Simulation summary

* TiMo (Cmmm): DFT (PBE) bulk modulus 176 GPa